AuLa₃N(121) surface (space group Pnma, No. 62) / r2SCAN / surface energy: 0.90 J/m²
AsSe₄Te(111) surface (space group C2/m, No. 12) / r2SCAN+rVV10 / surface energy: 0.28 J/m²
Cd₂InLiSe₄(010) surface (space group Pmn2₁, No. 31) / r2SCAN / surface energy: 0.35 J/m²
OZr₄(112̄6) surface (space group R3̄, No. 148) / PBEsol / surface energy: 1.83 J/m²
Ge₄Pd₄Pr₃(001) surface (space group Immm, No. 71) / r2SCAN / surface energy: 1.13 J/m²
Cu₂MgO₄(105) surface (space group I4₁/amd, No. 141) / r2SCAN (remark: may be polar) / surface energy: 1.02 J/m²
GeNiTa(210) surface (space group Pnma, No. 62), non-spin-polarized / r2SCAN / surface energy: 1.97 J/m²
Ge₂Nb₃(111) surface (space group P4/mbm, No. 127) / r2SCAN / surface energy: 1.86 J/m²